Calculated properties

According to HSE, SrYPb6 [Fm-3m] (remark: doubtful) has an enthalpy of mixing ΔH$_{mix}$ from the Pm-3m end members YPb$_{3}$ and SrPb$_{3}$ of 0.404 meV atom⁻¹.